Simulation summary

a freestanding Hf0.5Zr0.5O2 membrane with (010) faces and 6 cation layers, derived from the polar oIII polymorph (Pca2_1) (polarization along the c axis, alternating Hf/Zr layers, coverage of 1 NH3 per 27 Å² on each surface) was studied in r²SCAN+rVV10 (remark: not checked against measurements; the bare film is only metastable; sensitive to the arrangement of H), where its ionisation energy change ΔIE from the bare film (bulk band-edge reference, two-face average) equals -2.06 eV.
Within one-shot HSE06 on r²SCAN+rVV10 orbitals and geometries, a free-standing α-PbO2-type (Pbcn) GeO2(110) slab with 4 cation layers (indexed with a = 4.3 Å, b = 5.3 Å, c = 4.8 Å, coverage of 3 H2O per 33 Å² on each surface) (remark: not checked against measurements; some molecules are loosely bound and turn easily; sensitive to the arrangement of H) is found to have an ionisation energy change ΔIE from the bare film (bulk band-edge reference, two-face average) of -0.44 eV.